We ran r2SCAN+U on a neutral Si vacancy in VSiO(PO4)2 in P4/ncc (Si-rich) and found that its formation energy E_f is 11.85 eV.
When the LaSn₃S₆(0 0 1) surface in P2₁/m (Sn termination above S) is calculated with r2SCAN+rVV10, the out-of-plane displacement of outer tin atoms (positive away from the slab centre) is -0.46 Å.
We ran r²SCAN on the (01-12) surface of SrMo2(PO4)3 in R-3c (ending in half a plane of Sr over O) and found that its m_loc of the uppermost Mo sites is 1.33 Bohr magnetons.
When the AgGaSe₂(1 1 0) surface in Pmn2₁ (Ag termination above Se) is calculated with r2SCAN+rVV10, the isotropic part of the surface stress tensor (positive for tension) is 0.0 N/m.
We ran r2SCAN with HSE06 band edges on the As_{S} defect in Zn₃P₂S₈ in P-4n2 (8i position, fractional coordinates 0.02, 0.75, 0.86) and found that its (1+/2+) charge transition level above the VBM is 0.08 eV, its (1+/2+) charge transition level below the CBM is 3.38 eV, its (0/1+) charge transition level above the VBM is 0.66 eV, its (0/1+) charge transition level below the CBM is 2.79 eV, its (1-/0) charge transition level above the VBM is 1.45 eV and its (1-/0) charge transition level below the CBM is 2.01 eV.
We ran r2SCAN+rVV10 with HSE06 band edges on vanadium substituting for Cd in Cd₄BeSe₅ in I-4 (growth conditions giving the lowest defect formation energy) and found that its E_form (EF at midgap) is 0.81 eV.
When the dilute O_{C} defect in V₂C in P-3m1 is calculated with r²SCAN, the enthalpy of solution at saturation is 0.33 eV and the change in volume on solute incorporation is -0.7 Å³ per solute atom.
We ran HSE06 on Cr on Ga's site in BiGaTeO6 in P312 and found that its (0/1+) charge transition level above the VBM is 0.58 eV, its (0/1+) charge transition level below the CBM is 3.01 eV, its (2-/0) charge transition level above the VBM is 3.01 eV and its (2-/0) charge transition level below the CBM is 0.58 eV.
When the Siᵢ defect in TiSiO₄ in F-43m is calculated with DD-RSH-CAM (remark: further charges may be stable), the (1+/2+) charge transition level above the VBM is 3.30 eV, the (1+/2+) charge transition level below the CBM is 6.18 eV, the (0/1+) charge transition level above the VBM is 7.71 eV and the (0/1+) charge transition level below the CBM is 1.77 eV.
We ran r2SCAN+rVV10 on the (100) surface of KLi2(OH)3 in P21/m (ending in H over O, from the bulk band edges) and found that its CBM depth below vacuum is -0.55 eV.
We ran r2SCAN+rVV10 with HSE06 band edges on the N_{S} defect in Cd₂SeS in P-4m2 (growth conditions giving the lowest defect formation energy) and found that its E_form (EF at midgap) is 3.00 eV.
We ran r²SCAN on the (01-12) surface of DyAl3 in R-3m (ending in 2 Al over DyAl) and found that its electron work function is 4.19 eV.
We ran HSE06 on the NaP₁₅(1 -1 0) surface in P-1 (a half-occupied layer of Na termination above P, from the bulk band edges) and found that its ionization energy is 5.19 eV.
When the RbHoSe₂(10-11) surface in R-3m (a half-occupied layer of Rb termination above Se, from the bulk band edges) is calculated with r2SCAN+rVV10 (remark: 4f levels left out), the CBM depth below vacuum is 2.15 eV.
When N on O's site in SrGa2Si2O8 in P21/c (site 4e at 0.27 0.64 0.01) is calculated with r2SCAN with HSE06 band edges, the (1+/2+) charge transition level above the VBM is 0.58 eV, the (1+/2+) charge transition level below the CBM is 5.38 eV, the (0/1+) charge transition level above the VBM is 0.72 eV, the (0/1+) charge transition level below the CBM is 5.25 eV, the (1-/0) charge transition level above the VBM is 3.09 eV and the (1-/0) charge transition level below the CBM is 2.87 eV.
We ran r²SCAN on the V_{Ge}–Hᵢ center in zinc-blende SiGe (ordered alloy structure) (remark: v_Ge–H_i(-1) can rearrange into a lower defect; v_Ge(0) can rearrange into a lower defect) and found that its pairing energy for V_{Ge}× + Hᵢ′ → (V_{Ge}–Hᵢ)′ (energy released on pairing) is 2.21 eV.
We ran HSE06 on the (120) surface of Ge7Si9 in P1 (ending in Ge3Si5 over Ge4Si4, from the bulk band edges) and found that its CBM depth below vacuum is 4.03 eV.
We ran r2SCAN with HSE06 band edges on the Mg_{In} defect in Cu₂InAlSe₄ in I-4 and found that its (1-/0) charge transition level above the VBM is 0.08 eV and its (1-/0) charge transition level below the CBM is 1.39 eV.
When interstitial O in AgZnPO4 in P21/c is calculated with r2SCAN with HSE06 band edges, the spectral width of the emission at T = 300 K (h⁺ capture, initial q = -1) is 0.51 eV.
When interstitial O in Ba2TiSi2O8 in P4bm (in the growth that favours it most) is calculated with r2SCAN with HSE06 band edges, the E_form (EF at midgap) is 1.42 eV.
When the Al_{Mg} defect in Mg₂CdSeS₂ in Cmc2₁ is calculated with DD-RSH-CAM (remark: further charges may be stable), the (1-/1+) charge transition level above the VBM is 4.17 eV and the (1-/1+) charge transition level below the CBM is 0.11 eV.
When C migration by the interstitial mechanism in Ag in Fm-3m (fcc) is calculated with r²SCAN, the migration barrier for 3D diffusion is 0.87 eV.
We ran r2SCAN+U on the YMnAlO₅(1 0 0) surface in Pbam (2 O termination above Y, from the bulk band edges) and found that its CBM depth below vacuum is 3.64 eV.
We ran HSE06 on the Oᵢ defect in triclinic CaGe₂O₅ (remark: further charges may be stable) and found that its (2-/0) charge transition level above the VBM is 2.92 eV and its (2-/0) charge transition level below the CBM is 1.70 eV.
We ran HSE06 on a random alloy of Mg0.5Zn0.5SiN2 in Pna21 and found that its calculated band gap is 5.13 eV.
When the (0001) surface of MnPtF6 in R-3 (ending in half a plane of Mn over 3 F) is calculated with r2SCAN+U, the m_loc of the uppermost Mn sites is 4.15 Bohr magnetons.
We ran r2SCAN+rVV10 with HSE06 band edges on the V_{Ba} defect in CaAl2Si2-type BaMg₂As₂ (growth conditions giving the lowest defect formation energy) (remark: further charges may be stable) and found that its formation energy (charge +2, Fermi level at VBM) is 2.62 eV, its formation energy (charge -1, Fermi level at VBM) is 2.43 eV and its formation energy (charge -2, Fermi level at VBM) is 2.94 eV.
When Zr on La's site in LaInGeS4 in P21 is calculated with HSE06, the (1-/1+) charge transition level above the VBM is 1.33 eV and the (1-/1+) charge transition level below the CBM is 0.85 eV.
We ran r2SCAN+rVV10 on the CsTbSiS₄(0 1 1) surface in P2₁2₁2₁ (S (out of 3 S) termination above a half-occupied layer of Tb, S, Si, 2 S (out of 3 S) and Cs) (remark: 4f levels left out) and found that its occupied surface-state energy referenced to the valence band top is 0.29 eV and its isotropic part of the surface stress tensor (positive for tension) is 0.1 N/m.
When the Zr_{Sb} defect in Sb₂Te₃ in C2/m (4i position, fractional coordinates 0.24, 0, 0.68) is calculated with r2SCAN+rVV10 with HSE06 band edges (remark: further charges may be stable), the (1-/1+) charge transition level above the VBM is 0.49 eV and the (1-/1+) charge transition level below the CBM is 0.03 eV.
We ran r²SCAN on the Cr₅Si₃B(0001) surface in P6₃/mcm (Cr₂B termination above Cr₃Si₃) and found that its electron work function is 3.48 eV.
When the V_{O} defect in α-NdB₃O₆ (8f lattice site located at 0.11, 0.11, 0.71) is calculated with DD-RSH-CAM (remark: further charges may be stable; 4f levels left out), the (0/2+) charge transition level above the VBM is 5.39 eV, the (0/2+) charge transition level below the CBM is 4.19 eV, the (2-/0) charge transition level above the VBM is 7.79 eV and the (2-/0) charge transition level below the CBM is 1.79 eV.